compound	system	functional	remark	result
bare Cu(111)	one impact of a neutral 25 eV Ar atom, incident along the normal, on a line that passes 0.71 Å from Cu at the top and 1.90 Å from Cu at the top, slab at 0 K, depths below the host's highest atom, negative above it	r2SCAN molecular dynamics	one trajectory, not a mean	potential energy change ΔV at 541.6 fs along the trajectory 4.22 eV
rearranged form of amorphous Si3N4 with NH2 and NH	one impact of a neutral 50 eV Ar atom, incident along the normal, on a line that passes 1.32 Å from N 3.1 Å below the top and 1.86 Å from N 2.8 Å below the top, slab at 0 K, depths below the host's highest atom, negative above it	r2SCAN molecular dynamics	one trajectory, not a mean; a learned potential made the glass	potential energy change ΔV at 0.8 fs along the trajectory -0.03 eV; potential energy change ΔV at 5 fs along the trajectory -0.02 eV; potential energy change ΔV at 9.2 fs along the trajectory 0.10 eV; potential energy change ΔV at 13.4 fs along the trajectory 1.03 eV; potential energy change ΔV at 17.6 fs along the trajectory 5.12 eV; potential energy change ΔV at 22.9 fs along the trajectory 17.89 eV
clean MgO(100) surface	one impact of a neutral 25 eV H atom, incident along the normal, on a line that passes 1.09 Å from O at the top and 1.11 Å from Mg at the top, slab at 0 K, depths below the host's highest atom, negative above it	r2SCAN molecular dynamics	one trajectory, not a mean	potential energy change ΔV at 0.1 fs along the trajectory -0.05 eV; potential energy change ΔV at 1 fs along the trajectory -0.12 eV; potential energy change ΔV at 1.9 fs along the trajectory -0.21 eV; potential energy change ΔV at 2.9 fs along the trajectory 0.18 eV; potential energy change ΔV at 3.8 fs along the trajectory 2.59 eV; potential energy change ΔV at 4.8 fs along the trajectory 4.06 eV
bare Si(100), with buckled dimers (p(2×2))	one impact of a neutral 35 eV Ar atom, incident along the normal, aimed at a point 0.1 Å from the middle of the widest gap between the top atoms, on a line that passes 2.00 Å from Si 1.4 Å below the top and 0.10 Å from Si 2.7 Å below the top, slab at 0 K, depths below the host's highest atom, negative above it	r2SCAN molecular dynamics	one trajectory, not a mean	potential energy change ΔV at 31.1 fs along the trajectory 17.90 eV; potential energy change ΔV at 38.8 fs along the trajectory 11.18 eV; potential energy change ΔV at 201.2 fs along the trajectory 16.33 eV; potential energy change ΔV at 369.2 fs along the trajectory 13.11 eV; potential energy change ΔV at 528.2 fs along the trajectory 11.53 eV; potential energy change ΔV at 651.2 fs along the trajectory 10.62 eV
Ru(0001), with a quarter layer of O in hcp hollows (2×2)	recoil ejection of Ru from the surface, kick along the outward normal to the Ru atom, which has 10 Ru-Ru and 1 Ru-O bonds to the surface and lies 1.14 Å below the highest atom, 1.01 nm² cell at 0 K, one trajectory after a recoil of 9.66 eV	r2SCAN molecular dynamics	-	potential energy change ΔV at 13.82 fs along the trajectory 1.37 eV; potential energy change ΔV at 25.67 fs along the trajectory 2.21 eV; potential energy change ΔV at 41.13 fs along the trajectory 3.71 eV; potential energy change ΔV at 58.47 fs along the trajectory 5.19 eV; potential energy change ΔV at 76.47 fs along the trajectory 6.41 eV; potential energy change ΔV at 97.47 fs along the trajectory 7.26 eV
reconstructed OH-terminated amorphous Al2O3 surface with 0.9 HF/nm² added	recoil ejection of AlF(OH) from the surface, kick along the outward normal to the group AlF(OH) as a whole, which has 2 Al-O bonds to the surface and whose Al lies 2.05 Å below the highest atom, 1.11 nm² cell at 0 K, one trajectory after a recoil of 16.22 eV	r2SCAN molecular dynamics	a learned potential made the glass	potential energy change ΔV at 7.7 fs along the trajectory 1.35 eV; potential energy change ΔV at 15.67 fs along the trajectory 3.33 eV; potential energy change ΔV at 24.06 fs along the trajectory 5.05 eV; potential energy change ΔV at 32.89 fs along the trajectory 6.43 eV; potential energy change ΔV at 43.39 fs along the trajectory 7.86 eV; potential energy change ΔV at 55.39 fs along the trajectory 9.09 eV
bare bixbyite Y2O3(111)	recoil ejection of O from the surface, kick along the outward normal to the O atom, which has 4 O-Y bonds to the surface and lies 1.36 Å below the highest atom, 1.94 nm² cell at 0 K, one trajectory after a recoil of 11.09 eV	r2SCAN molecular dynamics	-	potential energy change ΔV at 42.55 fs along the trajectory 7.95 eV; potential energy change ΔV at 52.71 fs along the trajectory 8.52 eV; potential energy change ΔV at 63.98 fs along the trajectory 8.92 eV; potential energy change ΔV at 74.17 fs along the trajectory 9.08 eV
rearranged form of amorphous HfO2 with F, then modified (added HF: 6.7 per nm²)	recoil ejection of HfF5 from the surface, kick along the outward normal to the group HfF5 as a whole with ligands that it shared with its neighbours, which has 2 Hf-F and 3 F-Hf bonds to the surface and whose Hf lies 1.62 Å below the highest atom, 1.19 nm² cell at 0 K, one trajectory after a recoil of 12.83 eV	r2SCAN molecular dynamics	may be off, as the trajectory didn't conserve energy well; a learned potential made the glass	potential energy change ΔV at 17.8 fs along the trajectory 1.72 eV; potential energy change ΔV at 37.3 fs along the trajectory 3.05 eV; potential energy change ΔV at 58.3 fs along the trajectory 3.81 eV; potential energy change ΔV at 79.3 fs along the trajectory 4.08 eV; potential energy change ΔV at 101.8 fs along the trajectory 4.69 eV; potential energy change ΔV at 125.8 fs along the trajectory 5.25 eV
freestanding monolayer h-BN	one impact of a neutral 5 eV Cl atom, incident along the normal, aimed at a point 0.1 Å from the highest B atom, on a line that passes 0.10 Å from B at the top and 1.38 Å from N at the top, slab at 0 K, depths below the host's highest atom, negative above it	r2SCAN molecular dynamics	one trajectory, not a mean	potential energy change ΔV at 118.5 fs along the trajectory 2.33 eV; potential energy change ΔV at 160.4 fs along the trajectory 2.22 eV; potential energy change ΔV at 202.4 fs along the trajectory 1.82 eV
clean TiN(100) after substituting O for N at 11.2 nm⁻²	recoil ejection of TiO from the surface, kick along the outward normal to the group TiO as a whole with ligands that it shared with its neighbours, which has 4 Ti-O and 3 O-Ti bonds to the surface and whose Ti lies 0.88 Å below the highest atom, 0.71 nm² cell at 0 K, one trajectory after a recoil of 7.328 eV	r2SCAN molecular dynamics	-	potential energy change ΔV at 12.82 fs along the trajectory 1.41 eV; potential energy change ΔV at 25.28 fs along the trajectory 2.68 eV; potential energy change ΔV at 41.71 fs along the trajectory 4.13 eV; potential energy change ΔV at 63.97 fs along the trajectory 4.75 eV; potential energy change ΔV at 111.15 fs along the trajectory 5.14 eV; potential energy change ΔV at 167.29 fs along the trajectory 5.18 eV